Al₄Si₃GeP₄ (No. 8)
functional: HSE06
Vickers hardness (empirical estimate): 8.169 GPa
longitudinal speed of sound in a polycrystal: 7.886 km/s
transverse speed of sound in a polycrystal: 4.567 km/s
elastic Debye temperature: 549.3 K